DFT results

When W in place of one Ir atom 0.8 Å below the Si-terminated IrSi(011) surface (axes b < a < c) is calculated with rev-vdW-DF2 (remark: this method missed its lab check on pure metals), the E_f(W_Ir) with respect to solid W and Ir is 1.87 eV and the E_seg (vs. equivalent site 3.5 Å deep, negative when this site is preferred) is 0.23 eV. We ran RPBE on rescaled rev-vdW-DF2 geometries on Ru substituting for one Sc atom in the outermost atomic layer of Sc-terminated ScSi(010) (axes c < a < b) (remark: the same calculation in rev-vdW-DF2 missed its lab check on pure metals) and found that its E_f(Ru_Sc) with respect to solid Ru and Sc is 1.16 eV. When Cu in place of one Si atom in the top plane of the Ru/Si-terminated CsCl-type RuSi(110) surface is calculated with r2SCAN+rVV10 on rescaled rev-vdW-DF2 geometries (remark: the same calculation in rev-vdW-DF2 missed its lab check on pure metals), the E_f(Cu_Si) with respect to solid Cu and Si is 1.52 eV and the E_seg (vs. equivalent site 4.2 Å deep, negative when this site is preferred) is 0.08 eV. We ran RPBE on rescaled rev-vdW-DF2 geometries on Br in place of one Si atom in the top plane of the Si-terminated NbSi2(10-12) surface (Br relaxes off the site) (remark: the same calculation in rev-vdW-DF2 missed its lab check on pure metals) and found that its substitution energy of Br for Si (Br referenced to gas-phase HBr minus ½ H₂, Si to solid Si) is -0.71 eV and its E_seg (vs. equivalent site 4.1 Å deep, negative when this site is preferred) is -4.20 eV. We ran r2SCAN+rVV10 on rescaled rev-vdW-DF2 geometries on one bromine atom incorporated substitutionally on the tantalum sublattice 3.7 Å beneath the epsilon-TaN(101̄1) surface terminated by nitrogen (Br relaxes off the site) (remark: the same calculation in rev-vdW-DF2 missed its lab check on pure metals; metastable, as a structure with a displaced host atom lies over 1 eV lower) and found that its substitution energy of Br for Ta (Br referenced to gas-phase HBr minus ½ H₂, Ta to solid Ta) is 9.57 eV. When W_Mo defect 2.4 Å beneath the Si-terminated hexagonal MoSi₂(101̄1) surface is calculated with r2SCAN+rVV10 on rescaled rev-vdW-DF2 geometries (remark: the same calculation in rev-vdW-DF2 missed its lab check on pure metals), the E_f(W_Mo) with respect to solid W and Mo is 0.55 eV and the E_seg (vs. equivalent site 4.6 Å deep, negative when this site is preferred) is 0.03 eV. We ran RPBE on rescaled rev-vdW-DF2 geometries on the Al-terminated RuAl(100) slab with F substituted at one Al site 5.8 Å below the surface (remark: the same calculation in rev-vdW-DF2 missed its lab check on pure metals) and found that its substitution energy of F for Al (F referenced to gas-phase HF minus ½ H₂, Al to solid Al) is 6.07 eV. When one Ru dopant at a first-layer Rh lattice site of the Rh(111) slab is calculated with rev-vdW-DF2 (remark: this method missed its lab check on pure metals), the E_f(Ru_Rh) with respect to solid Ru and Rh is 0.29 eV and the E_seg (vs. equivalent site 4.3 Å deep, negative when this site is preferred) is 0.27 eV. We ran RPBE on rescaled rev-vdW-DF2 geometries on Hf substituting for one Al atom in the outermost atomic layer of Al-terminated Al₃Ti(110) (remark: the same calculation in rev-vdW-DF2 missed its lab check on pure metals) and found that its E_f(Hf_Al) with respect to solid Hf and Al is 1.19 eV and its E_seg (vs. equivalent site 5.4 Å deep, negative when this site is preferred) is 0.08 eV. When Sn substituting for one Mo atom at a depth of 2.5 Å in Mo(111) is calculated with BEEF-vdW on rescaled rev-vdW-DF2 geometries (remark: the same calculation in rev-vdW-DF2 missed its lab check on pure metals), the substitution energy referenced to solid α-Sn and solid Mo is 1.30 eV and the E_seg (vs. equivalent site 5.2 Å deep, negative when this site is preferred) is 0.19 eV. We ran BEEF-vdW on rescaled rev-vdW-DF2 geometries on F substituting for one Cu atom at a depth of 1.8 Å in Cu(100) (remark: the same calculation in rev-vdW-DF2 missed its lab check on pure metals; metastable, as the impurity lies over 1 eV lower away from the site) and found that its substitution energy of F for Cu (F referenced to gas-phase HF minus ½ H₂, Cu to solid Cu) is 1.66 eV and its E_seg (vs. equivalent site 5.4 Å deep, negative when this site is preferred) is -0.04 eV. We ran r2SCAN+rVV10 on rescaled rev-vdW-DF2 geometries on Ti in place of one Ni atom 1.7 Å below the Ni/Si-terminated NiSi(111) surface (axes b < a < c) (remark: the same calculation in rev-vdW-DF2 missed its lab check on pure metals) and found that its energy to replace one nickel atom with titanium, using solid titanium and ferromagnetic solid nickel as reservoirs is 0.87 eV and its E_seg (vs. equivalent site 4.0 Å deep, negative when this site is preferred) is -0.41 eV. When Br substituting for one Co atom at a depth of 0.2 Å in Al/Co-terminated CoAl(110) (Br relaxes off the site) is calculated with rev-vdW-DF2 (remark: this method missed its lab check on pure metals), the energy to replace cobalt with bromine, using ferromagnetic solid cobalt and gas-phase HBr minus ½ H₂ as reservoirs is -1.33 eV and the E_seg (vs. equivalent site 4.1 Å deep, negative when this site is preferred) is -6.77 eV. When F in place of one Si atom 4.6 Å below the Si-terminated NiSi2(111) surface (F relaxes off the site) is calculated with BEEF-vdW on rescaled rev-vdW-DF2 geometries (remark: the same calculation in rev-vdW-DF2 missed its lab check on pure metals), the substitution energy of F for Si (F referenced to gas-phase HF minus ½ H₂, Si to solid Si) is 1.69 eV. When Mn substituting for one Ir atom at a depth of 1.8 Å in Ir(100) is calculated with BEEF-vdW on rescaled rev-vdW-DF2 geometries (remark: the same calculation in rev-vdW-DF2 missed its lab check on pure metals; the real surface reconstructs, unlike this one), the E_sub (vs. free Mn atom and solid Ir) is -4.09 eV and the E_seg (vs. equivalent site 3.8 Å deep, negative when this site is preferred) is -0.24 eV. When Ti in place of one Al atom in the top plane of the Al/Rh-terminated RhAl(110) surface is calculated with BEEF-vdW on rescaled rev-vdW-DF2 geometries (remark: the same calculation in rev-vdW-DF2 missed its lab check on pure metals), the E_f(Ti_Al) with respect to solid Ti and Al is 0.52 eV and the E_seg (vs. equivalent site 4.3 Å deep, negative when this site is preferred) is 0.10 eV.